an O vacancy holding one H in amorphous In-Ga-Zn oxide (In:Ga:Zn = 1:1:2), charge +1, with H bonded to Zn at 1.66 Å, Zn at 1.81 Å, and 2.61 Å from the nearest O by r²SCAN (remark: a learned potential made the glass; this method's wavenumbers just missed their lab check) → highest harmonic wavenumber of H 1426 cm-1, Bader charge of H -0.41 e
H at an interstitial site in amorphous In-Ga oxide (In:Ga = 1:5 at. ratio), H bound to a pair of Ga atoms at distances of 1.69 and 1.83 Å, q = -1, no O closer to H than the one at 2.31 Å by r²SCAN (remark: a learned potential made the glass; this method's wavenumbers just missed their lab check) → highest harmonic wavenumber of H 1580 cm-1, Bader charge of H -0.51 e
an O vacancy holding one H in amorphous InGaZnO4 of low density (5.24 g/cm³), charge +1, with H bonded to Ga at 1.58 Å, and 2.61 Å from the nearest O by r²SCAN (remark: a learned potential made the glass; this method's wavenumbers just missed their lab check) → highest harmonic wavenumber of H 1771 cm-1, Bader charge of H -0.42 e
H at an interstitial site in amorphous Ga-Zn oxide (Ga:Zn = 5:1 at. ratio), charge -1, H coordinated by Ga at 1.71 Å and Zn at 1.74 Å, nearest-neighbour O of H at 2.56 Å by r²SCAN (remark: a learned potential made the glass; this method's wavenumbers just missed their lab check) → highest harmonic wavenumber of H 1566 cm-1, Bader charge of H -0.48 e
a-In-Ga-Zn-O (In:Ga:Zn = 1:4:1) containing an H_i defect, charge -1, H coordinated by Zn at 1.64 Å and Ga at 1.83 Å, nearest-neighbour O of H at 2.48 Å by r²SCAN (remark: a learned potential made the glass; this method's wavenumbers just missed their lab check) → highest harmonic wavenumber of H 1567 cm-1, Bader charge of H -0.48 e
a-In-Ga-Zn-O (In:Ga:Zn = 10:1:1) containing an H_i defect, H bound to a pair of In atoms at distances of 1.76 and 2.18 Å, q = -1, no O closer to H than the one at 2.82 Å by r²SCAN (remark: a learned potential made the glass; this method's wavenumbers just missed their lab check) → highest harmonic wavenumber of H 1618 cm-1, Bader charge of H -0.39 e
H at an interstitial site in amorphous Ga-Zn oxide (Ga:Zn = 1:2 at. ratio), H bound to a pair of Zn atoms at distances of 1.68 and 1.70 Å, q = -1, no O closer to H than the one at 2.45 Å by r²SCAN (remark: a learned potential made the glass; this method's wavenumbers just missed their lab check) → highest harmonic wavenumber of H 1402 cm-1, Bader charge of H -0.43 e
H_O (one H on an O site) in amorphous In-Ga-Zn oxide with In:Ga:Zn = 1:3:6, charge -1, H coordinated by In at 1.73 Å and Zn at 2.00 Å, nearest-neighbour O of H at 2.29 Å by r²SCAN (remark: a learned potential made the glass; this method's wavenumbers just missed their lab check) → highest harmonic wavenumber of H 1758 cm-1, Bader charge of H -0.37 e
a-In-Ga-Zn-O (In:Ga:Zn = 2:1:1) containing an H_i defect, charge -1, H coordinated by Ga at 1.60 Å and In at 2.14 Å, nearest-neighbour O of H at 2.54 Å by r²SCAN (remark: a learned potential made the glass; this method's wavenumbers just missed their lab check) → highest harmonic wavenumber of H 1733 cm-1, Bader charge of H -0.45 e
a-In-Ga-Zn-O (In:Ga:Zn = 2:1:2) containing an H_i defect, charge -1, H coordinated by Zn at 1.60 Å and Ga at 1.77 Å, nearest-neighbour O of H at 2.37 Å by r²SCAN (remark: a learned potential made the glass; this method's wavenumbers just missed their lab check) → highest harmonic wavenumber of H 1738 cm-1, Bader charge of H -0.46 e
an O vacancy holding one H in amorphous In-Zn oxide (In:Zn = 1:3), charge -1, with H bonded to Zn at 1.64 Å, In at 1.89 Å, and 2.59 Å from the nearest O by r²SCAN (remark: a learned potential made the glass; this method's wavenumbers just missed their lab check) → highest harmonic wavenumber of H 1694 cm-1, Bader charge of H -0.44 e